DFT results

At the r2SCAN+rVV10 level, In₃SbTe₂ (I4/mmm, #139) shows a real relative permittivity (n² − k²) at 633 nm of 11 and an imaginary part of the dielectric constant at a wavelength of 633 nm of 22.
According to r²SCAN, the yttrium gallium nitride Y₄GaN₃ (P6₃/mmc, #194) has a real relative permittivity (n² − k²) at 633 nm of 0.79 and an imaginary part of the dielectric constant at a wavelength of 633 nm of 6.3.
At the r²SCAN level, intermetallic CrFe₂Co (P4/mmm, #123) shows a real relative permittivity (n² − k²) at 633 nm of 4.5 and an imaginary part of the dielectric constant at a wavelength of 633 nm of 41.
According to r²SCAN, DyPdSb (P63mc) has a real relative permittivity (n² − k²) at 633 nm of 18 and an imaginary part of the dielectric constant at a wavelength of 633 nm of 13.